DFT results

With r²SCAN, we obtain for Sr3NTe (Pm-3m, No. 221) a magnetic moment of 0.0 μB per atom.